DFT results

Within DFT (r2SCAN), monoclinic TlIn₄Cl₂Br₃ [No. 12] is found to have an avg. distance from Tl to its 6 NNs of 3.258 Å and an avg. distance from In to its 6 NNs of 3.273 Å.
monoclinic Ag₃Tl₂BiO₆ [No. 12] was studied in DFT (r2SCAN), where its avg. distance from Tl to its 6 NNs equals 2.295 Å and its avg. distance from Bi to its 6 NNs equals 2.343 Å.
Within DFT (r2SCAN), NaTlFe2S4 [Cm] (remark: not the ground state; doubtful) is found to have an avg. distance from Tl to its 6 NNs of 3.139 Å and an avg. distance from Na to its 6 NNs of 3.086 Å.
monoclinic Ag₃TlBi₂O₆ [No. 12] was studied in DFT (r2SCAN), where its avg. distance from Tl to its 6 NNs equals 2.291 Å and its avg. distance from Bi to its 6 NNs equals 2.380 Å.